Simulation summary

Formula; Space group; Theory; Remark; Cell volume per atom [Å3/atom]
N; Immm; rev-vdW-DF2; doubtful: two programs disagree under rev-vdW-DF2; 21.8